Calculated properties

Formula  Symmetry  Method  Calculated DD-RSH-CAM minimum direct gap minus fundamental gap [eV]
Ba1 O6 Sr1 Ta1 Y1  No. 7  DD-RSH-CAM with spin-orbit coupling  0.02
HgZn2Te3  Cc  DD-RSH-CAM with spin-orbit coupling  0.00
Cl1 K1 O3  No. 121  DD-RSH-CAM  0.02
Ge1 S1 Se1 Sn1  No. 11  DD-RSH-CAM with spin-orbit coupling  0.25